Calculated properties

| compound | functional | remark | solute segregation energy from the preferred site in bulk iridium (negative for binding) [eV] |
|---|---|---|---|
| diffusion of ruthenium along the Σ3 (111)[1-10] symmetrical tilt grain boundary in face-centered cubic iridium | RPBE | the same calculation in r2SCAN missed its lab check; not relaxed in its magnetic state | -0.03 |